DFT results

HSE06 predicts that a near-interfacial O_i defect in the SiO2-on-4H-SiC(1-100) structure (depth 0.0 Å in 4H-SiC (interface 2), coordination 1C+1Si for q = +1, 2Si for q = -2) (remark: one site in one model; one charge is only metastable; this method missed its lab check) has a +1/0 trap level above the valence band edge of 4H-SiC of -0.11 eV, a (+1/0) level below E_C of 4H-SiC of 3.25 eV, an ε(+1/0) − E_VBM, a-SiO2 of 2.39 eV and a depth of the (+1/0) defect level below the conduction band edge of amorphous SiO2 of 5.09 eV.